[HSE06] Ca2AlBiO6(010) surface (#14), film 5.6 angstroms in thickness: specific surface energy = 1.07 J m⁻²
[PET-OMAD-S (machine-learned potential)] BaAu2GaAl(100) surface (#119), film 4.5 angstroms in thickness: specific surface energy = 0.83 J m⁻²
[HSE06] La2FeCoCGe2(010) surface (#8), film 6.0 angstroms in thickness (remark: doubtful: it includes the strain energy of another functional's geometry): specific surface energy = 1.69 J m⁻²
[r²SCAN+D3(BJ)] LaOsGe3(100) surface (#107), film 8.8 angstroms in thickness: specific surface energy = 1.45 J m⁻²